First-principles data

- Zn$_2$Ir$_2$FeMnTa$_2$ [No. 115]: DFT-r2SCAN μ_Mn 3.62 μB, μ_Fe -2.40 μB
- ZnSrF$_6$ [No. 2]: DFT-r2SCAN μ_Zn 0.07 μB